Calculated properties

- MgAgSn [F-43m]: r²SCAN ΔR between polarizations at 633 nm 0 points, CIELAB a* − b* 33
- VSbO3 [Pnma]: r2SCAN+U, with HSE06's ε∞ highest optical phonon frequency for q → 0 including the nonanalytic term 687 cm^-1, largest principal refractive index 2.56
- Co2Al5 [P63/mmc]: r²SCAN heat of formation -0.41 eV per atom [experiment: formation enthalpy = -70 kcal/mol, or -0.434 eV/atom (298 K)]
- Ag2BiNi2V2O8(AsO4) [I41/acd], temperature: 300: Boltzmann equation in r2SCAN+U (remark: without scattering by spins) directionally averaged κ_L at room temperature (BTE, r2SCAN+U) 1.08 W/(m·K), lattice thermal conductivity along the least conductive direction at room temperature (BTE, r2SCAN+U) 1.03 W/(m·K), lattice thermal conductivity anisotropy κ_max/κ_min at room temperature (r2SCAN+U, BTE) 1.06
- ZnBeTe2 [I-42d]: HSE06+D3 theoretical band-gap energy 2.68 eV
- Gd2CoIrB4 [Pmn21]: r2SCAN+rVV10 volume per atom 12.2 Å^3/atom
- Sc3ZrAu4 [Im-3m]: r²SCAN heat of formation -0.76 eV per atom
- Zn2BiSb3 [P41]: r2SCAN+rVV10 ρ_calc 6.20 g/cm3, cohesive energy of the solid 2.38 eV per atom
- Fe7GaTe8 [C2]: r²SCAN heat of formation -0.12 eV per atom
- TlSe-type thallium monosulfide: r2SCAN+rVV10 magnetic moment 0.00 μ_B/atom
- magnesium orthotellurate [R-3]: r²SCAN volume per atom 11.0 Å^3/atom
- Ba4As3 [I-43d], spin-orbit: if heavy: r2SCAN with the coupling to phonons (remark: relaxed again to a volume 9% larger than its try's) electronic heat capacity coefficient calculated with r2SCAN, after any correction for spin-orbit interaction 37.02 mJ/(mol K²)
- AuTaO3 [C2/m]: MPB, on r2SCAN with the gap of HSE06 minimum pitch between two waveguides at 633 nm 778 nm
- Si4C4O [P-3m1], (11-20) surface: r²SCAN surface energy σ 2.86 J/m2
- scandium tantalate [I-4m2]: DD-RSH-CAM with spin-orbit coupling theoretical band-gap energy 5.50 eV
- Mg2RhPdIn2 [P-4m2]: r²SCAN volume per atom 20.7 Å^3/atom